Computed values

Formula; Method; Remark; Schottky barrier Φn [eV]; Schottky barrier Φp [eV]
ML MoTe2 on a RuAl(110) electrode; r2SCAN+rVV10 with HSE06 band edges; this method failed a lab check: a barrier's change between two contacts, against spectra; 0.659; 0.717